Simulation summary

[DFT-r2SCAN] Al3N4Y (P-43m): volume = 12 Å³ per atom
[r²SCANh] wolframite-type scandium tantalate (P2/c), +1.6% biaxial strain in the (100) plane: calculated minimum direct energy gap = 5.412 eV
[HSE06@PBE] strontium carbide-I: calculated energy band gap = 2.9 eV
[DFT-PBEsol] ordered Ta1.5Nb0.5O5 (Amm2), +1.6% biaxial strain in the (001) plane: maximum first-shell Ta–neighbour separation r_max = 1.997 Å, strain component in the direction normal to (001) = -1.097 %
[PET-OMat-S (machine-learned potential)] HfMoN2 (P-6m2): Voigt–Reuss–Hill shear modulus = 124.9 GPa, Hill-averaged Young's modulus = 327.2 GPa, C11 = 439.6 GPa, C12 = 185.3 GPa, C13 = 208.2 GPa, C33 = 505.2 GPa
[DFT-r2SCAN] ordered Ta0.5Nb0.5W2.5Mo0.5 (R3m), -0.8% biaxial strain in the (0001) plane: a = 4.489 Å, unit cell dimension c = 22.31 Å, density ρ = 16.49 g/cc, mean nearest-neighbour distance = 2.743 Å, shortest Nb–neighbor distance in the first coordination shell = 2.751 Å, maximum first-shell Nb–neighbour separation r_max = 2.838 Å
[PET-OMat-S (machine-learned potential)] ordered In0.5Ga0.5N (R3m), -1% uniaxial strain along [0001]: volume = 14 Å³ per atom
[GFN1-xTB (tight binding)] ordered Si0.875Ge0.125 (P-43m), -1.2% biaxial strain in the (001) plane: volume = 22 Å³ per atom
[DFT-r2SCAN] W2MoO9 (Cmmm), -1.5% biaxial strain in the (001) plane: maximum first-shell O–neighbour separation r_max = 1.905 Å, strain component in the direction normal to (001) = 0.188 %
[DFT-PBE] Hg8S5Se3 (P3m1): calculated energy band gap = 0.0 eV
[revPBE] GaAlP2 (P-4m2), -1% biaxial strain in the (001) plane: hole effective mass mh* harmonically averaged over directions = 0.273 m0
[DFT-HSE06] Cd2HgS2Se (P3m1): calculated energy band gap = 1.0 eV
[DFT-r2SCAN] VPt3 (Pm-3m): C12 = 191.5 GPa, C44 = 143.2 GPa, largest on-site spin moment = 1.683 Bohr magnetons, νH = 0.296, isotropic aggregate VP = 4.792 km/s, polycrystalline transverse sound velocity = 2.579 km/s [observed: VPt3 (phase not stated): ordered moment 1 μB (for V, 1.7 K, atomically ordered)]
[EAM (force field)] Co2FePd4 (R-3m): min. optical phonon freq. at Γ (imag. as negative) = 45.26 cm⁻¹
[TASK] Li8TiO6 (R-3) (remark: doubtful): me* = 5.36 m0
[DFT-PBEsol] C2NbSi (P6_3mc): volume = 12 Å³ per atom
[optB88-vdW] In3Al5Sb8 (Cm) (remark: doubtful: it includes the strain energy of another functional's geometry): ΔHf = -0.2 eV atom⁻¹
[PBE+D3(BJ)] TiReS3Se (P3m1), at 6 GPa: a = 3.216 Å, unit cell dimension c = 11.22 Å, density ρ = 6.761 g/cc, mean nearest-neighbour distance = 2.398 Å, shortest S–neighbor distance in the first coordination shell = 2.367 Å, maximum first-shell S–neighbour separation r_max = 2.385 Å
[DFT-PBE] NaNbS2 (P6_3/mmc), +1.5% biaxial strain in the (10-10) plane: hole effective mass mh* harmonically averaged over directions = 0.672 m0, strain energy per atom = 3.583 meV atom⁻¹, average in-plane stress (tensile positive) = 2.306 GPa
[DFT (LDA)] In3SbSe6, sheet, on the lattice of Bi3SbSe6 (remark: doubtful): electron affinity = 5.5 eV
[DFT-PBE] niobium carbide (NbC) (P6_3/mmc): density of electronic states g(E) within roughly 0.2 eV on either side of the Fermi level = 0.467 states/eV per atom, Fermi velocity averaged over the Fermi surface = 5.775 10⁵ m/s
[MACE-MPA-0 (machine-learned potential)] CNTaW (Pmm2), +1% biaxial strain in the (001) plane: volume = 11 Å³ per atom
[DFT-PBEsol] zirconium diselenide (ZrSe2), nanosheet, on the lattice of PtSe2: mean nearest-neighbour distance = 2.669 Å, out-of-plane distance between the outermost atoms = 3.198 Å, ⟨dNN⟩ (Zr site, 6-fold coordination) = 2.669 Å
[PET-OMat-S (machine-learned potential)] Cu2GeMgTe4 (I-4): min. optical phonon freq. at Γ (imag. as negative) = 50.88 cm⁻¹